Calculated properties

- LiYO<sub>2</sub> (R-3m, rhombohedral): EV93 mean electronic relative permittivity 3.257, onset of strong absorption (10 per μm) 4.964 eV, reflectance at 589 nm 9.123 %, refractive index at 589 nm 1.865, extinction coefficient at 589 nm 0.000, refractive index at 193 nm 2.308
- Zn<sub>4</sub>Cd<sub>4</sub>S<sub>7</sub>Se (P3m1, trigonal): PBEsol (remark: doubtful) mean electronic relative permittivity 6.506, long-wavelength refractive index (mean over directions) 2.551
- LuWN3 (P21/m): PBEsol (remark: doubtful) mean electronic relative permittivity 8.041, long-wavelength refractive index (mean over directions) 2.836
- Ag<sub>2</sub>SrBaS<sub>2</sub>Se (Cm, monoclinic), at 1 GPa: PBEsol (remark: doubtful) mean electronic relative permittivity 7.535, long-wavelength refractive index (mean over directions) 2.745